Formula  Symmetry  Theory  Mean atomic volume [Å³/atom]
Hg2Zn  Pnnm  r2SCAN  22.8
Pd4Ag3Zn  P4/mmm  r2SCAN  15.5
Mg6NiO8  Fm-3m  r²SCAN+U  9.6
MgZn3Sb4  Pc, #7  r²SCAN+rVV10  25.0
Zn3GaAl3  R-3  r2SCAN  15.5
MgBe2Te3  Cc, #9  r²SCAN+rVV10  25.7
LiAu2  R-3m, #166  rev-vdW-DF2  16.2
AlSbSe  Pm, #6  r²SCAN+rVV10  29.4